tetragonal Ni₁₂InSb₃ in P4/mmm was studied in r2SCAN, where its V_zz(In) equals 0.62 ×10²¹ V/m², its indium electric field gradient (EFG) asymmetry parameter equals 0.00, its unsigned quadrupole coupling constant (QCC) of In equals 11.6 MHz and its highest zero-field quadrupole resonance frequency of the In nuclei equals 1.93 MHz.
Within r2SCAN, Sc3PtZn3Si2 in P-62m is found to have a V_zz(Sc) of 1.29 ×10²¹ V/m², a scandium electric field gradient (EFG) asymmetry parameter of 0.08, an unsigned quadrupole coupling constant (QCC) of Sc of 6.89 MHz, a highest zero-field quadrupole resonance frequency of the Sc nuclei of 1.47 MHz, a V_zz(Zn) of -3.66 ×10²¹ V/m² and a zinc electric field gradient (EFG) asymmetry parameter of 0.64.